Calculated properties

- SmAg2Zn (space group R-3m): PBEsol total magnetic moment per atom 1.5 μB/atom
- Ni₂Pd₈Ga (space group C2/m), AFM stacking of FM (110) layers: r2SCAN total magnetic moment per atom 0.0 μB/atom